DFT results

| crystal | symmetry | system | functional | result |
|---|---|---|---|---|
| cubic CeMnNi₄ | F4̄3m | samarium substituting for cerium, 1 in 4 | DFT (PBEsol) | density of states within about 0.4 eV of the Fermi level 1.257 states/eV per atom; largest spin moment on one atom 5.270 μB |
| orthorhombic KU₂Se₆ | Immm | - | BEEF-vdW | density of states within about 0.4 eV of the Fermi level 0.968 states/eV per atom; spin polarisation near the Fermi level 88.66 %; largest spin moment on one atom 1.929 μB |
| tetragonal Mg₂LaZn₄ | I4/mmm | neutral lanthanum self-interstitial, 28-atom cell | DFT (PBEsol) | density of states within about 0.4 eV of the Fermi level 0.478 states/eV per atom |
| tetragonal ZrNi₅As | P4/mmm | neutral arsenic monovacancy, 28-atom cell | HSE06 hybrid DFT | density of states within about 0.4 eV of the Fermi level 0.186 states/eV per atom |
| D022 niobium trialuminide | - | - | optB86b-vdW | density of states within about 0.4 eV of the Fermi level 0.180 states/eV per atom |
| triclinic LaAg₉Zn₃ | P1̄ | cadmium substituting for silver (10-fold site), 1 in 18 | N12 | density of states within about 0.4 eV of the Fermi level 0.434 states/eV per atom |
| Ta2PtAl3 | R-3m | neutral Pt vacancy, 24-atom cell | GAM | density of states within about 0.4 eV of the Fermi level 0.525 states/eV per atom |
| orthorhombic MgScMoO₄ | Imma | - | HSE06 hybrid DFT | density of states within about 0.4 eV of the Fermi level 0.235 states/eV per atom |
| orthorhombic V₃Co₅ | Cmmm | neutral cobalt monovacancy (site 1 of 3), 32-atom cell | DFT (PBEsol) | density of states within about 0.4 eV of the Fermi level 1.142 states/eV per atom; net spin moment of the cell 0.000 μB; largest spin moment on one atom 0.000 μB |
| monoclinic ZrTa₂MoC₃ | Cm | - | r2SCAN meta-GGA | density of states within about 0.4 eV of the Fermi level 0.268 states/eV per atom |
| tetragonal CsCu₄S₃ | P4/mmm | neutral cesium monovacancy, 32-atom cell | r²SCAN+SOC | density of states within about 0.4 eV of the Fermi level 0.562 states/eV per atom |
| tetragonal La₂Zn₃MnGe₄ | P4̄m2 | - | HSE06 hybrid DFT | density of states within about 0.4 eV of the Fermi level 0.269 states/eV per atom; spin polarisation near the Fermi level -41.83 %; largest spin moment on one atom 4.206 μB |